DFT results

Compound; Symmetry; Case; Method; Result
monoclinic ordered Cd₀.₅Zn₀.₅S(010); Cm; 5.9 Å slab; DFT (PBEsol); surface energy 0.49 J/m²
Cs2K2OsO4; C2/m; (010) surface, 12.8 Å film; HSE06 hybrid DFT; net moment 0.22 μB per atom